Simulation summary

At the r2SCAN level, tetragonal CuAg₂Au₉ (P4/mmm, tetragonal) shows a ρλ figure of merit along the worst transport axis of 10.3 ×10⁻¹⁶ Ω m².

At the r2SCAN level, hexagonal NbRhZn (P6₃/mmc, hexagonal) shows a ρλ figure of merit along the worst transport axis of 9.03 ×10⁻¹⁶ Ω m².

According to r2SCAN, monoclinic Mg₂Ni₂Ga₃ (C2/m, monoclinic) has a ρλ figure of merit along the worst transport axis of 21.9 ×10⁻¹⁶ Ω m².

According to r2SCAN, hexagonal LuOs₃B₂ (P6/mmm, hexagonal) has a ρλ figure of merit along the worst transport axis of 14.8 ×10⁻¹⁶ Ω m².

At the r2SCAN level, Nd2Co3Ga9 (Cmcm) shows a ρλ figure of merit along the worst transport axis of 40.4 ×10⁻¹⁶ Ω m².

At the r2SCAN level, tetragonal LuUCu₄Si₄ (P4/mmm, tetragonal) shows a ρλ figure of merit along the worst transport axis of 55.5 ×10⁻¹⁶ Ω m².

According to r2SCAN, GdNi4B (P6/mmm) has a ρλ figure of merit along the worst transport axis of 27.0 ×10⁻¹⁶ Ω m² and a spin polarization P of the electric current of 1 %.

According to r2SCAN, IrPt2Sb6 (P-31m) has a ρλ figure of merit along the worst transport axis of 35.5 ×10⁻¹⁶ Ω m².

At the r2SCAN level, rhombohedral Ca₃MnTa₃N₈ (R3̄m, rhombohedral) shows a ρλ figure of merit along the worst transport axis of 64.0 ×10⁻¹⁶ Ω m².

According to r2SCAN, hexagonal Sc₅HfGa₃ (P6₃/mcm, hexagonal) has a ρλ figure of merit along the worst transport axis of 36.5 ×10⁻¹⁶ Ω m² and a spin polarization P of the electric current of 9 %.

At the r2SCAN level, orthorhombic Mg₃CrH₇ (Cmcm, orthorhombic) shows a ρλ figure of merit along the worst transport axis of 490 ×10⁻¹⁶ Ω m² and a spin polarization P of the electric current of -100 %.

According to r2SCAN+rVV10, monoclinic Sr₆Bi₂NSe (P2₁/c, monoclinic) has a ρλ figure of merit along the worst transport axis of 67.3 ×10⁻¹⁶ Ω m².

At the r2SCAN level, tetragonal TiNb₂Zn (P4/mmm, tetragonal) shows a ρλ figure of merit along the worst transport axis of 10.8 ×10⁻¹⁶ Ω m².

At the r2SCAN level, tetragonal Y₅ZnSe₄ (I4/m, tetragonal) shows a ρλ figure of merit along the worst transport axis of 40.3 ×10⁻¹⁶ Ω m².

At the r2SCAN level, tetragonal Pd₈Ga₂P (P4/mmm, tetragonal) shows a ρλ figure of merit along the worst transport axis of 27.3 ×10⁻¹⁶ Ω m².

According to r2SCAN, tetragonal AgAu₇Al₂ (I4/mmm, tetragonal) has a ρλ figure of merit along the worst transport axis of 11.9 ×10⁻¹⁶ Ω m².

At the r2SCAN+U level, triclinic Cr₂SnV₃(PO₄)₆ (P1, triclinic) shows a ρλ figure of merit along the worst transport axis of 976 ×10⁻¹⁶ Ω m² and a spin polarization P of the electric current of 100 %.

According to r2SCAN, tetragonal YCu₂Si₂ (I4/mmm, tetragonal) has a ρλ figure of merit along the worst transport axis of 17.0 ×10⁻¹⁶ Ω m².

At the r2SCAN level, monoclinic Sr₂InGa₂ (C2/m, monoclinic) shows a ρλ figure of merit along the worst transport axis of 61.0 ×10⁻¹⁶ Ω m².

At the r2SCAN level, La4RuIr (C2/c) shows a ρλ figure of merit along the worst transport axis of 44.5 ×10⁻¹⁶ Ω m².

According to r2SCAN, CaAg3Sb2 (Immm) has a ρλ figure of merit along the worst transport axis of 204 ×10⁻¹⁶ Ω m².

At the r2SCAN level, tetragonal Y₅Rh₂Sn (I4/mcm, tetragonal) shows a ρλ figure of merit along the worst transport axis of 25.7 ×10⁻¹⁶ Ω m².

At the r2SCAN level, TiRu7O16 (Immm) shows a ρλ figure of merit along the worst transport axis of 35.0 ×10⁻¹⁶ Ω m² and a spin polarization P of the electric current of -18 %.

According to r2SCAN, hexagonal Y₃Al (P6₃/mmc, hexagonal) has a ρλ figure of merit along the worst transport axis of 26.8 ×10⁻¹⁶ Ω m² and a spin polarization P of the electric current of -7 %.